First-principles data

r2SCAN+rVV10 predicts that the reaction Al-O + H2 → Al-H + H-O of one molecule with one Al-O bond in glassy Al2O3 (at one 1.72 Å bond picked for a low transition state, with the attacked Al bonded to 4 O, and the leaving O to 3 Al at angles of 127° and 148° to the bond) (remark: a learned potential made the glass; other bonds change too; the attacked bond doesn't fully break; includes a lasting rearrangement of the glass; a higher saddle may lie on the way) has a ZPE correction to the barrier measured from the separated reactants (free gas and empty glass) of 0.11 eV.

DFT (PBEsol) predicts that HfO2:Si (polar orthorhombic, Pca2_1) with Si on 3.12% of cation sites and 3.12% of O sites vacant, the vacancies uncompensated (stress-free, one quasi-random Hf31SiO62 cell) (remark: not checked against measurements) has a unit-cell dimension a of 5.226 Å, a unit-cell parameter b of 4.997 Å and a c lattice parameter of 5.004 Å.